First-principles data

Formula & Space group & Functional & Result \\
\hline
rhombohedral Ce3 K3 Se8 Sn1 & R-3m & r2SCAN+rVV10 & atomic volume 32.0 Å³ per atom \\
monoclinic Ag5 Ga2 Mg5 & C2/m & r²SCAN & single-crystal elastic constant C44 39.2 GPa; single-crystal elastic constant C55 14.0 GPa; single-crystal elastic constant C66 51.9 GPa; single-crystal elastic constant C15 4.8 GPa; single-crystal elastic constant C25 -4.1 GPa; single-crystal elastic constant C35 2.4 GPa \\
Mg2Ag2Zn3 & C2/m & r²SCAN & average Bader charge of Mg 1.55 e; average Bader charge of Ag -1.11 e; average Bader charge of Zn -0.30 e \\
orthorhombic Ce1 Cl1 S1 & Pbca & r2SCAN+rVV10 & m_e*[100] 26 m_e \\